Simulation summary

Within DFT (r2SCAN), BaCoTe3 (barium cobalt telluride) in P21/m is found to have a density ρ of 6.09 g/cc, an energy above the lowest-energy combination of other phases of 58 meV/atom, an atomisation energy per atom of 3.61 eV per atom and a N(E<sub>F</sub>) of 0.35 per eV per atom. Within spin-polarised G0W0@HSE06 (with PBEsol+U's spin-orbit coupling added), Fe<sub>6</sub>GeO<sub>8</sub> in R-3 (start: HSE06) is found to have a SOC-corrected G₀W₀ bandgap (HSE06 starting point) of 2.80 eV, an energy separation between spin-up and spin-down conduction band minima from one-shot GW on HSE06 with spin-orbit interaction of 0.09 eV and a separation between the CBM and the lowest empty d state in spin-orbit-corrected one-shot GW starting from HSE06 of 1.04 eV. Within DFT (r2SCAN), ThFe<sub>2</sub>B<sub>2</sub> in Fddd (remark: the magnetic order is undecided) is found to have a net magnetic moment μ of 0.00 Bohr magnetons per atom. PtO(SeO<sub>4</sub>) in I-4 was studied in r2SCAN+rVV10, where its V/N equals 12.1 A^3/atom. Within DFT (r2SCAN), LuCrCoSi<sub>2</sub> in P4/nmm is found to have a G of 92 GPa and a Young modulus of 225 GPa. Within PBEsol+DMFT at 600 K with a fixed double counting, Sr2CoRh3 in R-3m (double counting: fixed, bands: pbesol, kelvin: 600) is found to have a magnetic-ion character at the poorer band edge in DMFT, set to 0 if gapless or if a wide band determines the gap of 0.00 %. V3Al in Pm-3n was studied in r2SCAN+rVV10, where its net magnetic moment μ equals 0.00 Bohr magnetons per atom. AlN in Fd-3 (start: HSE06) was studied in derived from G0W0@HSE06, where its G₀W₀ quasiparticle gap opening relative to HSE06 equals 1.39 eV. a (11-20)-oriented BaY<sub>2</sub>MnHPO<sub>2</sub>F<sub>2</sub> surface in R3m was studied in DFT (r2SCAN), where its ionization potential equals 3.37 eV. Within DFT (r2SCAN), Mg3FeInN4 (magnesium iron indium nitride) in C2221 is found to have a largest atom-resolved magnetic moment of 3.65 μB, a magnetization of 0.00 T and an energy by which FM order is favored over the best competing order of -46 meV per magnetic atom. Within r2SCAN+D4, Li<sub>2</sub>WS<sub>4</sub> in I-42m is found to have a density ρ of 3.13 g/cc. SrCaFe<sub>3</sub>RuSi<sub>4</sub> in P4/nmm was studied in DFT (r2SCAN) (remark: the magnetic order is undecided), where its largest atom-resolved magnetic moment equals 2.54 μB, its magnetization equals 0.00 T, its abs(P(E<sub>F</sub>)) equals 0.00 % and its energy by which FM order is favored over the best competing order equals -15 meV per magnetic atom. Within r2SCAN+rVV10, MgHg<sub>2</sub>CoTe<sub>4</sub> in I-42m is found to have a V/N of 32.1 A^3/atom. CuAl<sub>3</sub>As<sub>2</sub>Se<sub>2</sub> in P-4m2 was studied in DFT (r2SCAN), where its G equals 37 GPa and its Young modulus equals 95 GPa. ScIn3O6 in P2/c was studied in DFT (r2SCAN), where its V/N equals 12.8 A^3/atom. Within DFT (r2SCAN), Sr<sub>4</sub>ScHO<sub>5</sub> in I-4 is found to have a density ρ of 4.41 g/cc and an atomisation energy per atom of 5.36 eV per atom. VSi<sub>2</sub>N<sub>4</sub> in P6<sub>3</sub>/mmc (j: 0.2, double counting: fixed, bands: r2scan, kelvin: 600) was studied in r2SCAN+DMFT at 600 K with J = 0.2 eV and a fixed double counting, paramagnetic, where its DMFT gap in the paramagnetic phase equals 0.0 eV, its DMFT mass enhancement 1/Z equals 1.43, its DMFT Sommerfeld coefficient per mole of formula units equals 12.0 mJ/(mol K²), its largest screened local moment along one axis from paramagnetic DMFT equals 0.36 μB and its largest DMFT instantaneous on-site magnetic moment (z component) equals 1.58 μB. Within DFT (r2SCAN), Mn2MoO5 in I41/amd is found to have a G of 32 GPa and a Young modulus of 86 GPa. Within DFT (r2SCAN), Ca2Mg2Cd2NiO7 in R-3m is found to have a G of 76 GPa and a Young modulus of 196 GPa. GeSb<sub>4</sub>Se<sub>4</sub> in P-3m1 was studied in r2SCAN+rVV10, where its V/N equals 27.6 A^3/atom. MgNbO<sub>3</sub> in R3c (double counting: following, bands: pbesol, kelvin: 600) was studied in PBEsol+DMFT at 600 K, where its magnetic-ion character at the poorer band edge in DMFT, set to 0 if gapless or if a wide band determines the gap equals 0.00 %. Sn<sub>2</sub>Sb in R-3m (start: HSE06) was studied in G0W0@HSE06 with spin-orbit coupling, where its class margin from G₀W₀ quasiparticle energies equals 0.30 eV. Within DFT (r2SCAN), LuMnCo in Imma is found to have a largest atom-resolved magnetic moment of 3.25 μB, a magnetization of 0.95 T, an abs(P(E<sub>F</sub>)) of 54 % and an energy by which FM order is favored over the best competing order of 45 meV per magnetic atom. MoFe<sub>3</sub>Au<sub>3</sub>ZnSn in P4mm was studied in DFT (r2SCAN), where its density ρ equals 11.88 g/cc, its energy above the lowest-energy combination of other phases equals 65 meV/atom and its N(E<sub>F</sub>) equals 0.47 per eV per atom.